DFT results

InBSbAs (space group Pmm2) | PET-OMat-S (machine-learned potential) | bulk elastic modulus: 63 GPa
C4H8N10O8 (space group P-1), at 4.5 GPa | TASK (remark: doubtful) | electron effective mass m*: 4.27 m_e